r2SCAN molecular dynamics predicts that the recoil ejection of O from the surface of bare α-Al2O3(1-102) (kick along the outward normal to the O atom, which has 4 O-Al bonds to the surface and lies 0.92 Å below the highest atom, 1.22 nm² cell at 0 K, one trajectory after a recoil of 13.66 eV) has a spin moment inside the atomic spheres of the oxygen at 4.26 fs of 0.00 Bohr magnetons, a spin moment inside the atomic spheres of the oxygen at 8.84 fs of 0.00 Bohr magnetons, a spin moment inside the atomic spheres of the oxygen at 13.08 fs of 0.00 Bohr magnetons, a spin moment inside the atomic spheres of the oxygen at 18.97 fs of 0.44 Bohr magnetons, a spin moment inside the atomic spheres of the oxygen at 26 fs of 0.96 Bohr magnetons and a spin moment inside the atomic spheres of the oxygen at 32.81 fs of 1.01 Bohr magnetons.
r2SCAN molecular dynamics predicts that the recoil ejection of O from the surface of clean α-MoO$_3$(010) surface (kick along the outward normal to the O atom, which has 2 O-Mo bonds to the surface and lies 1.95 Å below the highest atom, 1.29 nm² cell at 0 K, one trajectory after a recoil of 10.34 eV) has a spin moment inside the atomic spheres of the oxygen at 61.06 fs of 1.50 Bohr magnetons, a spin moment inside the atomic spheres of the oxygen at 82.06 fs of 1.56 Bohr magnetons, a spin moment inside the atomic spheres of the oxygen at 105.27 fs of 1.56 Bohr magnetons, a spin moment inside the atomic spheres of the oxygen at 125.55 fs of 1.56 Bohr magnetons and a spin moment inside the atomic spheres of the oxygen at 149.55 fs of 1.57 Bohr magnetons.
r2SCAN molecular dynamics gives the recoil ejection of O from the surface of Si0.5Ge0.5(100)-(2×1), with one H on each dimer atom, then modified (added O: 6.5 per nm²) (kick along the outward normal to the O atom, which has 2 O-Si bonds to the surface and lies 1.21 Å below the highest atom, 1.22 nm² cell at 0 K, one trajectory after a recoil of 12.02 eV) a spin moment inside the atomic spheres of the oxygen at 4.59 fs of 0.00 Bohr magnetons, a spin moment inside the atomic spheres of the oxygen at 9.86 fs of 0.00 Bohr magnetons, a spin moment inside the atomic spheres of the oxygen at 15.27 fs of 0.48 Bohr magnetons, a spin moment inside the atomic spheres of the oxygen at 23.46 fs of 1.05 Bohr magnetons, a spin moment inside the atomic spheres of the oxygen at 34.49 fs of 1.13 Bohr magnetons and a spin moment inside the atomic spheres of the oxygen at 50.24 fs of 1.24 Bohr magnetons.
r2SCAN molecular dynamics predicts that the recoil ejection of O from the surface of clean monoclinic ZrO$_2$(-111) surface (kick 50° from the outward normal at a random open azimuth to the O atom, which has 2 O-Zr bonds to the surface and is outermost, 1.33 nm² cell at 0 K, one trajectory after a recoil of 16.78 eV) has a spin moment inside the atomic spheres of the oxygen at 5.82 fs of 0.00 Bohr magnetons, a spin moment inside the atomic spheres of the oxygen at 12.09 fs of 0.00 Bohr magnetons, a spin moment inside the atomic spheres of the oxygen at 18.98 fs of 0.77 Bohr magnetons, a spin moment inside the atomic spheres of the oxygen at 28.28 fs of 0.92 Bohr magnetons, a spin moment inside the atomic spheres of the oxygen at 40.44 fs of 1.08 Bohr magnetons and a spin moment inside the atomic spheres of the oxygen at 54.45 fs of 1.18 Bohr magnetons.